DFT results

Hf₃Ge₃N₈ [R3̄m] by PBEsol+SOC (remark: doubtful: it includes the strain energy of another functional's geometry) → formation energy -0.77 eV/atom
Ga₄Te₂SeS [R3m] by r²SCAN+D3(BJ) → hole eff. mass (directional harmonic avg.) 0.323 m₀